According to LDA+SOC, Fr2S2Se (space group Cmc21) (remark: doubtful: it includes the strain energy of another functional's geometry) has a mixing energy relative to Fr2Se3 and Fr2S3 in the Cmc21 structure of -0.611 meV atom⁻¹.